formula; space group; system; method; result
Pb2CdS2Se(10-10); P-3m1; 3.6 Å thick layer; PW91; calculated bandgap energy 0.5 eV
ordered NiGe0.5Si0.5; P21; -; r2SCAN meta-GGA; E_f -0.2 eV/atom